DFT results

the transition state for diffusion of H into the Pd(100) surface, 1.6 H atoms/nm², between its most stable site up to 2.15 Å deep and that 2.15 to 4.3 Å deep | rev-vdW-DF2 | largest shift in a host atom's position: 0.17 Å | energy cost of distorting the host lattice: 0.19 eV
adsorbed F atom on IrAl(110) with mixed Al–Ir termination, fluorine overlayer of 9.8 atoms/nm² (5 per cell), most loosely bound atom at its most stable binding site, others left adsorbed | rev-vdW-DF2 (remark: the layer reconstructs the surface, and other reconstructions may be lower) | max. host atom displacement (combined effect of all F in the cell): 1.38 Å | E_strain of the host lattice (whole cell, due to all F atoms): 2.62 eV
interstitial H in the subsurface of Al/Ni-terminated NiAl(110), most favorable subsurface site in the top 2.15 Å for the most weakly adsorbed atom at a coverage of 10.0 H atoms per nm² (7 per supercell), the rest left on the surface | rev-vdW-DF2 | max. host atom displacement (combined effect of all H in the cell): 0.21 Å | E_strain of the host lattice (whole cell, due to all H atoms): 0.72 eV
TS for H penetration into the Ni/Si-terminated NiSi(111) surface, axes b < a < c, the most weakly bound atom of an adsorbed layer of 10.4 H atoms/nm² (8 per cell), with the others left on the surface, between its most stable site on the surface and that up to 2.15 Å deep | rev-vdW-DF2 | max. host atom displacement (combined effect of all H in the cell): 1.36 Å | E_strain of the host lattice (whole cell, due to all H atoms): 1.21 eV
subsurface interstitial H under the ferromagnetic Co(0001) surface, H areal density 2.1 nm⁻², energetically preferred site between 2.15 and 4.3 Å deep | rev-vdW-DF2 | largest shift in a host atom's position: 0.04 Å | energy cost of distorting the host lattice: 0.06 eV
TS for inward diffusion of N at Al(111), N at 2.0 at./nm², between its strongest binding sites on the surface and within 2.15 Å below it | rev-vdW-DF2 | largest shift in a host atom's position: 0.65 Å | energy cost of distorting the host lattice: 0.55 eV
TS for inward diffusion of H at W(110), H at 1.8 at./nm², between its strongest binding sites on the surface and within 2.15 Å below it | rev-vdW-DF2 | largest shift in a host atom's position: 0.19 Å | energy cost of distorting the host lattice: 0.37 eV
the transition state for diffusion of N into the Rh(111) surface, the most weakly bound atom of an adsorbed layer of 10.6 N atoms/nm² (6 per cell), with the others left on the surface, between its most stable site on the surface and that up to 2.15 Å deep | rev-vdW-DF2 (remark: the saddle leads to a state with a displaced host atom) | max. host atom displacement (combined effect of all N in the cell): 1.63 Å | E_strain of the host lattice (whole cell, due to all N atoms): 3.58 eV
interstitial N in the Ru(0001) subsurface, N areal density 1.7 nm⁻², energetically preferred site between 2.15 and 4.3 Å deep | rev-vdW-DF2 | largest shift in a host atom's position: 0.14 Å | energy cost of distorting the host lattice: 0.91 eV
transition state for diffusion of O into the Al-terminated γ-TiAl(110) surface, indices of the four-atom cell, 1.5 O atoms/nm², between its most stable site up to 2.15 Å deep and that 2.15 to 5 Å deep | rev-vdW-DF2 | largest shift in a host atom's position: 0.17 Å | energy cost of distorting the host lattice: 0.36 eV
atomic H on the Cu(111) surface, the most weakly bound atom of an adsorbed layer of 9.9 H atoms/nm² (5 per cell), with the others left on the surface, most stable site | rev-vdW-DF2 | max. host atom displacement (combined effect of all H in the cell): 0.11 Å | E_strain of the host lattice (whole cell, due to all H atoms): 0.11 eV
subsurface interstitial O under the Al/Sc-terminated Al3Sc(111) surface, 1.1 O atoms/nm², most stable site up to 2.15 Å deep | rev-vdW-DF2 | largest shift in a host atom's position: 0.38 Å | energy cost of distorting the host lattice: 0.49 eV
TS for inward diffusion of B at Pt(111), B at 2.1 at./nm², between its strongest binding sites on the surface and within 2.15 Å below it | rev-vdW-DF2 | largest shift in a host atom's position: 0.89 Å | energy cost of distorting the host lattice: 1.42 eV
O_ad on Al3Ta(110) (Al termination), oxygen overlayer of 10.0 atoms/nm² (7 per cell), most loosely bound atom at its most stable binding site, others left adsorbed | rev-vdW-DF2 (remark: metastable, as a structure with one of the layer's atoms under the surface lies lower) | max. host atom displacement (combined effect of all O in the cell): 0.69 Å | E_strain of the host lattice (whole cell, due to all O atoms): 2.39 eV
O_ad on Mo3Si(110) (Si termination), O coverage 1.5 atoms/nm², lowest-energy site | rev-vdW-DF2 | largest shift in a host atom's position: 0.18 Å | energy cost of distorting the host lattice: 0.16 eV
interstitial P in the subsurface of Si-terminated CoSi2(111), P areal density 2.0 nm⁻², energetically preferred site between 2.58 and 5.16 Å deep | rev-vdW-DF2 (remark: metastable, as a structure with a displaced host atom lies over 1 eV lower) | largest shift in a host atom's position: 0.51 Å | energy cost of distorting the host lattice: 1.44 eV
the transition state for diffusion of N into the Mo(110) surface, the most weakly bound atom of an adsorbed layer of 5.3 N atoms/nm² (3 per cell), with the others left on the surface, between its most stable site up to 2.15 Å deep and that 2.15 to 4.3 Å deep | rev-vdW-DF2 | max. host atom displacement (combined effect of all N in the cell): 0.42 Å | E_strain of the host lattice (whole cell, due to all N atoms): 2.24 eV
N_ad on IrSi(011) (Si termination), axes b < a < c, 1.3 N atoms/nm², most stable site | rev-vdW-DF2 | largest shift in a host atom's position: 0.55 Å | energy cost of distorting the host lattice: 0.66 eV
subsurface interstitial H under the Ru/Si-terminated CsCl-type RuSi(110) surface, 1.4 H atoms/nm², most stable site 2.15 to 4.3 Å deep | rev-vdW-DF2 | largest shift in a host atom's position: 0.18 Å | energy cost of distorting the host lattice: 0.38 eV
atomic O on the Ta(110) surface, 1.6 O atoms/nm², most stable site | rev-vdW-DF2 | largest shift in a host atom's position: 0.21 Å | energy cost of distorting the host lattice: 0.21 eV
saddle point for H migration into the Si-terminated (111) surface of NiSi2, H at 2.0 at./nm², between its strongest binding sites on the surface and within 2.58 Å below it | rev-vdW-DF2 | largest shift in a host atom's position: 0.13 Å | energy cost of distorting the host lattice: 0.14 eV
subsurface interstitial N under the Si-terminated TaSi2(10-12) surface, 1.0 N atoms/nm², most stable site up to 2.15 Å deep | rev-vdW-DF2 | largest shift in a host atom's position: 0.74 Å | energy cost of distorting the host lattice: 1.06 eV
O adatom on Ir(111), oxygen overlayer of 10.3 atoms/nm² (6 per cell), most loosely bound atom at its most stable binding site, others left adsorbed | rev-vdW-DF2 | max. host atom displacement (combined effect of all O in the cell): 0.09 Å | E_strain of the host lattice (whole cell, due to all O atoms): 0.44 eV
TS for inward diffusion of H at Nb(110), H at 1.6 at./nm², between its strongest binding sites on the surface and within 2.15 Å below it | rev-vdW-DF2 | largest shift in a host atom's position: 0.29 Å | energy cost of distorting the host lattice: 0.22 eV
atomic S on the Si-terminated tetragonal MoSi2(112) surface, 1.2 S atoms/nm², most stable site | rev-vdW-DF2 | largest shift in a host atom's position: 0.34 Å | energy cost of distorting the host lattice: 0.44 eV
interstitial F in the subsurface of Al/Co-terminated CoAl(110), F: 1.5 at./nm², strongest-binding site ≤ 2.15 Å deep | rev-vdW-DF2 | largest shift in a host atom's position: 0.57 Å | energy cost of distorting the host lattice: 1.61 eV
C_ad on NbSi2(10-12) (Si termination), C coverage 1.0 atoms/nm², lowest-energy site | rev-vdW-DF2 | largest shift in a host atom's position: 0.47 Å | energy cost of distorting the host lattice: 1.04 eV
interstitial phosphorus just below the silicon-terminated (111) surface of C54-phase TiSi2, axes a < b < c, 1.5 P atoms/nm², most stable site 2.15 to 4.3 Å deep | rev-vdW-DF2 (remark: the clean surface is partly reconstructed; metastable, as a structure with a displaced host atom lies over 1 eV lower) | largest shift in a host atom's position: 0.93 Å | energy cost of distorting the host lattice: 3.43 eV
interstitial P in the subsurface of Al-terminated RuAl(100), P areal density 1.4 nm⁻², energetically preferred site between 2.15 and 4.3 Å deep | rev-vdW-DF2 (remark: metastable, as a structure with a displaced host atom lies over 1 eV lower) | largest shift in a host atom's position: 0.81 Å | energy cost of distorting the host lattice: 3.70 eV